We ran B2GP-PLYP-D3(BJ)//ωB97X-D3(BJ) on the gas-phase dissociation YI3 → YI2 + I (remark: not checked against measurements) and found that its D_0 is 3.84 eV.
We ran hybrid DFT (HSE06) on a Br dopant on an O site in rutile TiO2 and found that its distance between Br and its nearest neighbor Ti in the +1 charge state is 2.39 Å, its displacement of Br from the lattice site in charge state +1 is 0.34 Å, its distance between Br and its nearest neighbor Ti in the 0 charge state is 2.39 Å and its displacement of Br from the lattice site in charge state 0 is 0.35 Å.
When an O atom (bonded to 2 In, 1 Ga and 1 Zn; 3.26 Å from the defect) at an O vacancy (charge +2; the missing O was bonded to 1 In, 1 Ga and 1 Zn; nearest metals Zn at 2.0 Å, In at 2.3 Å, Ga at 2.9 Å, Zn at 3.2 Å and Ga at 3.3 Å) in low-density a-InGaZnO4 (ρ = 4.75 g/cm³) is calculated with DFT (r2SCAN) (remark: not checked against measurements; a learned potential made the glass; without the cell's charged background, about 0.2 eV higher per unit of positive charge; with the core hole its sign may differ), the initial-state O 1s core-level binding energy shift relative to the O average in the defect-free film is 0.76 eV and the initial-state O 1s core-level binding energy shift relative to the same atom in the defect-free structure is 0.14 eV.
When a F dopant on an O site complexed with the H interstitial in zircon (ZrSiO4) (charge -1, C1 symmetry, local vibrational mode: the 4th highest of 4, in a phonon gap) is calculated with DFT (r2SCAN) (remark: its lab check passed, but had no case like this; a nearby empty level may soften the modes too much), the ν_harm is 782 cm⁻¹.
When a free-standing (011) film of 8 cation layers cut from polar orthorhombic (Pca21) Hf0.5Zr0.5O2 (polar axis c, Hf and Zr in alternate planes, with 3 × (O replaced by NH) on each face per 37 Å² cell) is calculated with r2SCAN+rVV10 (remark: not checked against measurements; it may have no barrier to the lower form; only metastable), the polar displacement in the middle of the film as a fraction of the bulk value, along the bulk displacement direction is 38 %, the size of the in-plane polar shift between the cation and anion sublattices in the middle of the film is 0.116 Å and the polar shift of the cation sublattice against the anion sublattice at the slab center, toward the positive face is 0.044 Å.
When an N dangling bond (backed by two Si) with Se in place of the N near the interface of nitrided SiO2 on Si(001) (2.0 Å into the amorphous SiO2 from interface 2) is calculated with DFT (r2SCAN) (remark: one site in one model; shallow levels aren't counted), the charge state of lowest formation energy over the whole Si band gap is 0.00 e.
We ran HSE06 on r2SCAN geometries on a Zn atom (bonded to 4 O at 1.92 to 2.05 Å) in amorphous In-Ga-Zn-O (In:Ga:Zn = 2:1:2) (defect-free, quenched sample 1) (remark: such values missed their lab check; a learned potential made the glass) and found that its ⁶⁷Zn NQCC (C_Q) is 19.9 MHz.
We ran RPBE//rev-vdW-DF2 on Mo(PF)_ads → Mo_ads + PF_ads on molybdenum (110) and found that its transition-state energy relative to the adsorbed reactant is 0.76 eV.
When the gas-phase dissociative electron attachment e⁻ + PtO3 → PtO2⁻ + O is calculated with r2SCAN-D4//ωB97X-D3(BJ) (remark: not checked against measurements), the thermochemical threshold at 0 K is 0.38 eV.
We ran r2SCAN molecular dynamics on the recoil ejection of SiF from the surface of Si(100)-(2×1), with one H on each dimer atom, then modified (H replaced by F: 0.8 per nm²) (kick along the outward normal to the group SiF as a whole, which has 3 Si-Si bonds to the surface and whose Si lies 1.51 Å below the highest atom, 1.18 nm² cell at 0 K, one trajectory after a recoil of 8.685 eV) and found that its maximum restoring force on SiF is 4.69 eV/Å, its Δz of SiF at F_max is 1.19 Å, its angle of departure from the surface normal as the recoiling SiF comes clear is 48 degrees, its E_trans,∥(SiF) on clearing the surface is 0.57 eV, its E_kin (rot. + vib.) of the outgoing SiF as it escapes the surface is 0.05 eV and its slab kinetic energy at the moment of SiF escape is 0.72 eV.
We ran DFT (r2SCAN) on vacancy-mediated Ag diffusion in trigonal Ta2C (space group No. 164) (on Ta's site, paired with a vacancy of Ta, rich limits set by the pure elements or spontaneous vacancies, ignoring other compounds) (remark: this method missed its lab check; diffusion in real samples may be far faster) and found that its diffusion activation energy at the equilibrium vacancy concentration under Ta-rich conditions is 8.03 eV and its diffusion activation energy at the equilibrium vacancy concentration under C-rich conditions is 6.93 eV.
We ran scalar-relativistic r2SCAN on an isolated pair of neutral Zn and Sr atoms (lowest electronic state found, head-on collision, by centre-of-mass energy) (remark: not checked against measurements) and found that its r_min(E = 1 eV) is 2.549 Å, its r_min(E = 3 eV) is 2.124 Å, its r_min(E = 10 eV) is 1.686 Å, its r_min(E = 30 eV) is 1.360 Å, its r_min(E = 100 eV) is 1.056 Å and its r_min(E = 300 eV) is 0.817 Å.
When a free-standing (001) film of 6 cation layers cut from tetragonal (P42/nmc) ZrO2 (indexed on a 3.6 × 3.6 × 5.2 Å cell, with 2 NH3 taken up on each face per 26 Å² cell) is calculated with one-shot HSE06 on r2SCAN+rVV10 orbitals and geometries (remark: this method missed its lab check; it may have no barrier to the lower form; sensitive to the arrangement of H; only metastable; the k-mesh can miss a band edge), the depth of the bulk valence band maximum below the average of the two surface vacuum levels is 5.22 eV.
We ran PBEsol on r2SCAN+rVV10 geometries on a slab model of the tetragonal HfO2 (001) surface (P42/nmc, free-standing, 6 cation layers) (indexed on a 3.6 × 3.6 × 5.2 Å cell, at +3% biaxial strain, bare, held to its symmetry) (remark: not checked against measurements) and found that its energy of the corresponding bulk at the same strain with respect to unstrained monoclinic (P21/c) bulk is 240.7 meV per cation.
When a vanadium dopant on a Si site in beta-Si3N4 (net spin 1 μB at charge 0 and 2 μB at charge -1) is calculated with DFT (r2SCAN), the mass-weighted atomic displacement between the relaxed 0 and -1 charge states is 1.05 amu^½ Å and the ΔR_max between charge states 0 and -1 is 0.10 Å.
When the reaction O-H* + Mo(PhEt)2 → O-Mo(PhEt)(PhEt·H)* (Mo(PhEt)2 = bis(ethylbenzene)molybdenum) at a full inhibitor layer of bis(dimethylamino)dimethylsilane (bound by SiMe2(NMe2)2 + H* → SiC4H12N* + C2H7N; 1.8 per nm²), less one molecule per cell, on amorphous Al2O3 with 7.2 OH per nm² (1.11 nm² cell, gas at 10 Pa) is calculated with transition-state theory on r2SCAN+rVV10 (remark: not checked against measurements; an unconfirmed saddle; one patch of a glass that a learned potential made; the slab has a lower form; with estimated vibrations), the log10(k_rev/s⁻¹) at 250 °C is 9.7.
When cubic Pt (space group No. 225) (in shear on (111) along [11-2], other stresses relaxed) is calculated with DFT (r2SCAN) (remark: a lower, probably false magnetic state was set aside; run without spin, though a magnetic state lies lower at the highest stress), the strain energy at 1.4% shear strain is 0.4 meV/atom, the strain energy at 2.4% shear strain is 1.1 meV/atom, the strain energy at 3% shear strain is 1.6 meV/atom, the strain energy at 3.5% shear strain is 2.0 meV/atom, the strain energy at 4.4% shear strain is 2.9 meV/atom and the strain energy at 5.2% shear strain is 3.8 meV/atom.
When an O atom (bonded to 1 Al at 1.86 Å and 2 Zr at 2.05 to 2.13 Å; 2.9 Å from the defect's centre; 1.6 Å into the amorphous ZrO2 from the interface) at an O vacancy (charge +1; spin moment 1 μB; 3.1 Å into the amorphous ZrO2 from the interface) in a stack of amorphous ZrO2 on amorphous Al2O3 is calculated with hybrid DFT (HSE06) (remark: one small model of the interface; includes a wider rearrangement of the stack), the q_O (IAO, ground state) is -0.83 e.
When hydrogen abstraction from H2O* by hfac* yielding OH* and Hhfac* on the (0001) face of ruthenium (Hhfac: hexafluoroacetylacetone (enol), hfac: hexafluoroacetylacetonate) is calculated with harmonic transition-state theory on r2SCAN+rVV10//rev-vdW-DF2 (remark: the same calculation in rev-vdW-DF2 missed its lab check on barriers; a lower minimum lies just before the saddle), the log10 of the forward rate coefficient in s⁻¹ per surface site at 200 °C, for unit coverages of the reactants is 10.7, the log10 of the forward rate coefficient in s⁻¹ per surface site at 300 °C, for unit coverages of the reactants is 10.8 and the log10 of the forward rate coefficient in s⁻¹ per surface site at 400 °C, for unit coverages of the reactants is 10.9.
When gaseous [GaH3]2 is calculated with PBE0-D3(BJ), the electric dipole moment is 0.00 D, the highest occupied molecular orbital eigenvalue, ε_HOMO is -8.70 eV, the theoretical HOMO-LUMO energy gap is 7.53 eV, the ZPE correction to the electronic energy is 113.6 kJ/mol, the entropy at 298 K and standard pressure is 297 J/(mol K) and the harmonic wavenumber of the most intense infrared absorption is 1333 cm⁻¹.
We ran DFT (PBEsol) on ZnO (wurtzite), Mg content 50% of cation sites ((0001) film at +2% biaxial strain, one quasi-random Zn24Mg24O48 cell) (remark: the same calculation in r2SCAN+rVV10 missed its lab check) and found that its ε∞ (E ⊥ c) is 3.78 and its high-frequency relative permittivity ε_∞ along c is 3.88.
When interstitial H in amorphous Ga2O3 (180-atom sample no. 5, Fermi level at the conduction band minimum, against ½H2) is calculated with hybrid DFT (HSE06) (remark: a learned potential made the glass; not checked against measurements), the defect formation energy at the lowest-energy site, q = +1 is -0.21 eV and the formation energy at the energetically preferred site for net charge -1, taking only the hydride form for the -1 state is -0.02 eV.
We ran DFT (r2SCAN) on an O atom (bonded to 4 In; 2.62 Å from the defect) at an O vacancy (charge +2; the missing O was bonded to 3 In and 1 Zn; nearest metals In at 2.2 Å, In at 2.6 Å, Zn at 2.7 Å, In at 2.7 Å and In at 3.3 Å) in amorphous In-Ga-Zn-O (In:Ga:Zn = 2:1:1) (remark: not checked against measurements; a learned potential made the glass; includes a lasting rearrangement of the glass; without the cell's charged background, about 0.2 eV higher per unit of positive charge; with the core hole its sign may differ) and found that its initial-state O 1s core-level binding energy shift relative to the O average in the defect-free film is 0.89 eV and its initial-state O 1s core-level binding energy shift relative to the same atom in the defect-free structure is 0.56 eV.
When the Σ19 (331) twin boundary in B20 CoSi is calculated with DFT (r2SCAN) (remark: not checked against measurements), the bulk W_sep on the GB planes is 4.74 J/m².
When hexagonal Hf6CoBi2 (space group No. 189) (r2SCAN structure) is calculated with r2SCAN+SOC, the average carrier speed at the Fermi level is 3.95 ×10⁵ m/s.
When perovskite SrTiO3:Ba (4 Ba_Sr per 8 f.u.) (one quasi-random cell, (001) film clamped to the lattice of SrMoO3, space group Cc, pseudocubic axes a ≤ b) is calculated with DFT (LDA) (remark: not checked against measurements; for one orientation of the dopants), the lattice parameter a is 3.919 Å, the unit-cell dimension b is 3.919 Å, the c-axis length is 3.885 Å, the cell volume divided by the number of formula units is 59.67 Å^3 and the average bond angle at the anions bridging octahedra is 175.1 degrees.
We ran r2SCAN+rVV10 on the reaction Si-C + HCl → Si-Cl + H-C of one molecule with one Si-C bond in OSG (SiCOH) with a Si-CH2-Si to Si-O-Si ratio of 1:3 (Si32C16O48H32 cell) (at one 1.86 Å bond picked as typical, with the attacked Si bonded to 2 O and 2 C, and the leaving C to 2 H and 2 Si at angles of 107°, 110° and 115° to the bond, at the transition state) (remark: the glass is a bond-switching model) and found that its r(Si_attacked–C_leaving) is 2.42 Å, its Si···Cl separation of the attacked centre and the guest molecule's Cl is 2.83 Å, its interatomic distance between the reacting molecule's Cl and the migrating H is 1.98 Å and its interatomic distance between the departing C and the migrating H is 1.15 Å.
We ran ωB97M-V/SMD//B3LYP-D4 with 12 explicit outer waters on [Ni(C2H2N3)(H2O)5]+ (solvent: water) (octahedral, triplet, ligand bound by 1 ring N; ligand, in any protonation state: 1,2,4-triazole) and found that its Σq_IAO(outer H2O) is 0.26 e.
When the reaction [S]* + Mo(C6H6)2 → [S]Mo(C6H6)* + C6H6 at a full inhibitor layer of butanethiol (bound by BuSH → C4H9* + S* + ½ H2; 2.7 per nm²) on pristine W(110) (1.48 nm² cell) is calculated with optB88-vdW//r2SCAN+rVV10 (remark: not checked against measurements; a structure isn't fully relaxed; an unconfirmed saddle), the transition-state level, with the zero of energy at the separated reactants is 1.45 eV.
When the (201) surface of cubic PdAl (space group No. 198) (outer planes as cut: Pd/Al/Al/Al at depths of 0.0/0.2/0.5/0.9 Å) is calculated with RPBE//rev-vdW-DF2 (remark: not checked against measurements), the specific surface energy (at mid-range chemical potentials) is 1.56 J/m².
We ran r2SCAN+SOC + Boltzmann transport on L12 Zr3Al (remark: the same calculation in r2SCAN missed its lab check) and found that its phonon contribution to the electrical resistivity at 295 K is 36.1 μΩ cm, its phonon contribution to the electrical resistivity at 373 K is 46.4 μΩ cm and its phonon contribution to the electrical resistivity at 673 K is 86.4 μΩ cm.
When the metal atom (of those within 4 Å) whose 1s level changes most at interstitial H (charge +1) in amorphous In-Ga-Zn-O (In:Ga:Zn = 3:1:1) is calculated with DFT (r2SCAN) (remark: such values missed their lab check, which had only other elements; a learned potential made the glass; some sites include a lasting rearrangement of the glass), the average absolute ¹¹⁵In quadrupole coupling constant C_Q over 11 sites occupied by In is 236 MHz, the smallest ¹¹⁵In NMR quadrupolar coupling magnitude C_Q among 11 sites where the atom in question is indium is 151 MHz, the largest absolute ¹¹⁵In quadrupole coupling constant C_Q among 11 sites where the atom is In is 314 MHz, the 1σ spread in the magnitude of C_Q(¹¹⁵In) across 11 In sites is 64 MHz, the unsigned ¹¹⁵In QCC (C_Q), avg. of the 4 sites with In–O CN of 5 is 240 MHz and the unsigned ¹¹⁵In QCC (C_Q), avg. of the 6 sites with In–O CN of 6 is 224 MHz.